Calculated properties

[r2SCAN+rVV10] tetragonal Rb4Bi4O11F (P4/mmm): bulk modulus = 110 GPa
[r2SCAN] FrPaO3 (Pm-3m): bulk modulus = 141 GPa
[r2SCAN] monoclinic Cs2RbCuSiTe4 (Cm): bulk modulus = 13 GPa
[r2SCAN] orthorhombic Ga2AlN3 (Imm2): bulk modulus = 201 GPa
[r2SCAN] YCuZnAsP (P3m1): bulk modulus = 93 GPa
[r2SCAN] LaNiP (P63/mmc): bulk modulus = 114 GPa
[r2SCAN] SrMn2GaAs3 (R3m): bulk modulus = 53 GPa
[r2SCAN+U+rVV10] orthorhombic NiO2 (Pnma): bulk modulus = 177 GPa
[r2SCAN] tetragonal VRu2Rh8Ir (P4/mmm): bulk modulus = 293 GPa
[r2SCAN+rVV10] hexagonal CsMo3O9 (P6/mmm): bulk modulus = 183 GPa
[r2SCAN] monoclinic RuVO4 (Pc): bulk modulus = 230 GPa
[r2SCAN+rVV10] ZnIn2Ga2As4Te (P1): bulk modulus = 62 GPa
[r2SCAN+rVV10] triclinic K2NaAgAl4S8 (P-1): bulk modulus = 44 GPa
[r2SCAN] hexagonal ScBe2 (P6/mmm): bulk modulus = 92 GPa
[r2SCAN] trigonal Re4Pt3 (P-3m1): bulk modulus = 344 GPa
[r2SCAN] orthorhombic TiW2Re (Pmma): bulk modulus = 277 GPa